Simulation summary

We ran HISS on a CdZnS2(010) slab [Cm] (7.9 Å film) and found that its conduction band minimum below the vacuum level is 3.6 eV.
When the (001) surface of CoPSe [Pbca] (16.6 Å film) is calculated with r2SCAN+rVV10, the conduction band minimum below the vacuum level is 4.6 eV.
We ran HSE06 hybrid DFT on a MgHgZn2S4(11-20) slab [R3m] (5.9 Å film) and found that its conduction band minimum below the vacuum level is 3.4 eV.
We ran HSE06 hybrid DFT on a SrAgBi(110) slab [F-43m] (7.5 Å film) and found that its conduction band minimum below the vacuum level is 3.3 eV.
We ran DFT-LDA on the (110) surface of Zr2N2O [C2/m] (11.7 Å film) and found that its conduction band minimum below the vacuum level is 3.6 eV.
We ran r2SCAN meta-GGA on the (101) surface of anatase TiO2 [I41/amd] (3.5 Å film) and found that its conduction band minimum below the vacuum level is 4.6 eV. Experiment gives TiO2 (anatase, I41/amd) an electron affinity of 3.9 eV.
We ran TASK on a Cs2PtF6(11-20) slab [P-3m1] (9.3 Å film) and found that its conduction band minimum below the vacuum level is 3.4 eV.
When a BaGaTaO5(010) slab [C2/c] (9.4 Å film) is calculated with r2SCAN meta-GGA, the conduction band minimum below the vacuum level is 3.7 eV.
We ran DFT (PBEsol) on a CsCdTlCl6(11-20) slab [P312] (13.6 Å film) and found that its conduction band minimum below the vacuum level is 5.1 eV.
When a CdHgS2(100) slab [Pna21] (14.3 Å film) is calculated with r2SCAN meta-GGA, the conduction band minimum below the vacuum level is 4.8 eV.
We ran r2SCAN meta-GGA on the (11-20) surface of CsTlZn2Sb2 [P-3m1] (6.8 Å film) and found that its conduction band minimum below the vacuum level is 2.9 eV.
We ran PBEsol+D3 on a LaPbO2Cl(001) slab [P21/m] (15.8 Å film) and found that its conduction band minimum below the vacuum level is 1.8 eV.
When an atomically thin sheet of Sn2O3 [R-3] (1 layer) is calculated with sX-LDA, the conduction band minimum below the vacuum level is 2.5 eV.
When a LaVOSe2(010) slab [C2/m] (7.8 Å film) is calculated with HSE06 hybrid DFT, the conduction band minimum below the vacuum level is 3.4 eV.
We ran r2SCAN+D3(BJ)-ATM on an atomically thin sheet of Hf2Zr3Se10 [C2/m] (1 layer) and found that its conduction band minimum below the vacuum level is 5.1 eV.
When the (10-11) surface of ScVO3 [R-3] (8.5 Å film) is calculated with r2SCAN meta-GGA, the conduction band minimum below the vacuum level is 2.8 eV.
We ran WC on a Cd5HgTe6(100) slab [C2] (20.7 Å film) and found that its conduction band minimum below the vacuum level is 4.2 eV.
We ran HSE06 hybrid DFT on the (10-10) surface of Na6OTe2 [P-3m1] (5.9 Å film) and found that its conduction band minimum below the vacuum level is 3.4 eV.
We ran HSE06 hybrid DFT on a CsAgBr2(100) slab [P4/nmm] (10.4 Å film) and found that its conduction band minimum below the vacuum level is 2.7 eV.
When a HfZrN2O(100) slab [I4mm] (8.0 Å film) is calculated with r2SCAN meta-GGA, the conduction band minimum below the vacuum level is 2.2 eV.
We ran r2SCAN meta-GGA on a Mg5ZnO6(110) slab [P-4m2] (4.0 Å film) and found that its conduction band minimum below the vacuum level is 3.0 eV.
When a Sr2RuH6(110) slab [Fm-3m] (8.0 Å film) is calculated with DFT-LDA, the conduction band minimum below the vacuum level is 2.0 eV.
When an α-Rb2Te(010) slab [Pnma] (11.0 Å film) is calculated with DFT (PBEsol), the conduction band minimum below the vacuum level is 1.7 eV. Experimentally, Rb2Te (phase not stated) has an electron affinity of 0.5 eV.
When an atomically thin sheet of LuSbI6 [C2] (3 layers) is calculated with rVV10, the conduction band minimum below the vacuum level is 3.9 eV.
We ran r2SCAN meta-GGA on the (001) surface of Mg3MoN4 [C2/m] (12.1 Å film) and found that its conduction band minimum below the vacuum level is 2.1 eV.
We ran DFT (PBEsol) on the (010) surface of orthorhombic ZnGeN2 [Pna21] (6.4 Å film) and found that its conduction band minimum below the vacuum level is 4.4 eV.
When a BeZnS2(110) slab [Pmn21] (9.7 Å film) is calculated with DFT (PBEsol), the conduction band minimum below the vacuum level is 3.7 eV.
We ran r2SCAN meta-GGA on an InGaPSb(11-20) slab [P3m1] (8.4 Å film) and found that its conduction band minimum below the vacuum level is 3.8 eV.
We ran r2SCAN+D3(BJ)-ATM on a Sr2P2O7(110) slab [C2/m] (17.0 Å film) and found that its conduction band minimum below the vacuum level is 0.7 eV.
When a RbSrCl3(001) slab [Pnma] (7.6 Å film) is calculated with DFT (PBEsol), the conduction band minimum below the vacuum level is 2.0 eV.
When a LaSO(110) slab [Cmce] (10.7 Å film) is calculated with r2SCAN meta-GGA, the conduction band minimum below the vacuum level is 1.6 eV.
When the (11-20) surface of SrSn2Te3 [P-3m1] (11.3 Å film) is calculated with HSE06 hybrid DFT, the conduction band minimum below the vacuum level is 3.4 eV.